{"formula": "Ca4TeSF4", "sg": "No. 65", "xc": "r²SCAN", "reciprocal of the direction-averaged inverse hole effective mass [m₀]": 0.694, "Hill-averaged shear modulus G_H [GPa]": 27.11, "E_Hill [GPa]": 71.35, "mixing energy relative to Ca2TeF2 and Ca2SF2 in the I4/mmm structure [meV per atom]": 23.26, "polycrystalline Poisson's ratio ν (Hill average)": 0.316, "longitudinal wave speed c_L in a polycrystal [km s⁻¹]": 5.277}
{"formula": "iridium bismuth sulfide (IrBiS)", "sg": "No. 29", "xc": "r2SCAN+rVV10+SOC", "reciprocal of the direction-averaged inverse hole effective mass [m₀]": 0.564}
{"formula": "lithium thallium bromide (Li3Tl2Br5)", "sg": "No. 12", "xc": "r²SCAN", "reciprocal of the direction-averaged inverse hole effective mass [m₀]": 0.697}
{"formula": "cesium strontium zinc sulfide (Cs2SrZn2S4)", "sg": "No. 12", "xc": "PBEsol", "remark": "doubtful", "reciprocal of the direction-averaged inverse hole effective mass [m₀]": 0.818}
{"formula": "spinel MgSc2Se4", "xc": "r²SCAN", "reciprocal of the direction-averaged inverse hole effective mass [m₀]": 0.461}
{"formula": "magnesium manganese chloride (Mg2MnCl6)", "sg": "No. 12", "case": "nanosheet, number of layers: 1", "xc": "HSE06", "reciprocal of the direction-averaged inverse hole effective mass [m₀]": 1.267, "highest spin magnetic moment among all atomic sites [Bohr magnetons]": 4.608}
{"formula": "MgGa2SeSTe2", "sg": "No. 1", "xc": "TASK", "remark": "doubtful", "reciprocal of the direction-averaged inverse hole effective mass [m₀]": 0.903}
{"formula": "Ba2Pb2HfZr3O12", "sg": "No. 115", "xc": "r²SCAN", "remark": "doubtful", "reciprocal of the direction-averaged inverse hole effective mass [m₀]": 1.599}
{"formula": "Pb2CdSe2Te", "sg": "P-3m1", "xc": "r²SCAN", "reciprocal of the direction-averaged inverse hole effective mass [m₀]": 0.509}
{"formula": "cesium rubidium palladium selenide (CsRb3Pd2Se4)", "sg": "No. 8", "xc": "vdW-DF-cx", "remark": "doubtful", "reciprocal of the direction-averaged inverse hole effective mass [m₀]": 1.428}
{"formula": "Sn2SO3", "sg": "No. 166", "xc": "mTASK", "reciprocal of the direction-averaged inverse hole effective mass [m₀]": 2.720}
{"formula": "BaMoO4", "sg": "P21/m", "xc": "PBEsol", "reciprocal of the direction-averaged inverse hole effective mass [m₀]": 3.202, "Hill-averaged shear modulus G_H [GPa]": 15.21, "E_Hill [GPa]": 40.35, "polycrystalline Poisson's ratio ν (Hill average)": 0.327, "longitudinal wave speed c_L in a polycrystal [km s⁻¹]": 3.483}
{"formula": "NiO2", "sg": "R-3m", "case": "sheet, 4 layers", "xc": "TASK", "reciprocal of the direction-averaged inverse hole effective mass [m₀]": 3.260}
{"formula": "K2HSBr", "sg": "No. 11", "xc": "r²SCAN", "remark": "doubtful", "reciprocal of the direction-averaged inverse hole effective mass [m₀]": 1.985}
{"formula": "CuBSSe", "sg": "No. 9", "xc": "r²SCAN", "reciprocal of the direction-averaged inverse hole effective mass [m₀]": 0.400}
{"formula": "yttrium indium oxide (Y4In2O9)", "sg": "No. 8", "xc": "r²SCAN", "remark": "doubtful", "reciprocal of the direction-averaged inverse hole effective mass [m₀]": 2.150}
{"formula": "CdGa2SiAs4", "sg": "No. 121", "xc": "r²SCAN", "reciprocal of the direction-averaged inverse hole effective mass [m₀]": 0.126, "Hill-averaged shear modulus G_H [GPa]": 40.97, "E_Hill [GPa]": 102.9, "elastic stiffness coefficient c11 [GPa]": 109.0, "elastic stiffness coefficient c12 [GPa]": 49.92, "elastic stiffness coefficient c13 [GPa]": 52.28}
{"formula": "Hf3ZrS2Se6", "sg": "No. 6", "case": "nanosheet, number of layers: 2", "xc": "rVV10", "reciprocal of the direction-averaged inverse hole effective mass [m₀]": 0.198}
{"formula": "calcium magnesium mercury arsenide (Ca3MgHg4As4)", "sg": "No. 1", "xc": "HSE06", "reciprocal of the direction-averaged inverse hole effective mass [m₀]": 0.287}
{"formula": "Rb2MgI4", "sg": "I4/mmm", "xc": "PBEsol", "remark": "doubtful: two programs disagree under PBEsol", "reciprocal of the direction-averaged inverse hole effective mass [m₀]": 1.338}
{"formula": "AsP3Se6", "sg": "No. 8", "xc": "r2SCAN+D3(BJ)", "remark": "doubtful", "reciprocal of the direction-averaged inverse hole effective mass [m₀]": 0.479}
{"formula": "Au2HgO4", "sg": "I41/a", "xc": "r²SCAN", "reciprocal of the direction-averaged inverse hole effective mass [m₀]": 1.970}
{"formula": "Hf2SSe3", "sg": "No. 31", "case": "nanosheet, number of layers: 2", "xc": "r2SCAN+D3(BJ)", "reciprocal of the direction-averaged inverse hole effective mass [m₀]": 0.209}
{"formula": "Cd4ZnS4Te", "sg": "No. 44", "xc": "r²SCAN", "remark": "doubtful", "reciprocal of the direction-averaged inverse hole effective mass [m₀]": 0.548}
{"formula": "Rh2P2SeS", "sg": "No. 4", "xc": "AM05", "remark": "doubtful", "reciprocal of the direction-averaged inverse hole effective mass [m₀]": 0.380}
{"formula": "SnH2F2", "sg": "No. 4", "case": "nanosheet, number of layers: 2", "xc": "LDA", "reciprocal of the direction-averaged inverse hole effective mass [m₀]": 2.679}
{"formula": "Ge4SSe3", "sg": "No. 11", "case": "nanosheet, number of layers: 2", "xc": "rVV10", "reciprocal of the direction-averaged inverse hole effective mass [m₀]": 0.416}
{"formula": "AlGa5Si6P6", "sg": "No. 8", "xc": "LDA", "reciprocal of the direction-averaged inverse hole effective mass [m₀]": 0.255}
{"formula": "Au3TaSeS3", "sg": "No. 160", "xc": "r²SCAN", "reciprocal of the direction-averaged inverse hole effective mass [m₀]": 0.583, "Hill-averaged shear modulus G_H [GPa]": 18.13, "E_Hill [GPa]": 46.61, "mixing energy relative to Au3TaSe4 and Au3TaS4 in the P-43m structure [meV per atom]": -3.596, "polycrystalline Poisson's ratio ν (Hill average)": 0.285, "longitudinal wave speed c_L in a polycrystal [km s⁻¹]": 2.853}
{"formula": "KTlCdSiS4", "sg": "No. 23", "xc": "HSE06", "reciprocal of the direction-averaged inverse hole effective mass [m₀]": 1.418}
{"formula": "rubidium lead cadmium selenide (Rb2PbCd2Se4)", "sg": "No. 12", "xc": "r²SCAN", "remark": "doubtful", "reciprocal of the direction-averaged inverse hole effective mass [m₀]": 1.041}
{"formula": "Sb6S4Se2Te3", "sg": "No. 8", "case": "nanosheet, number of layers: 1", "xc": "LDA", "reciprocal of the direction-averaged inverse hole effective mass [m₀]": 0.491}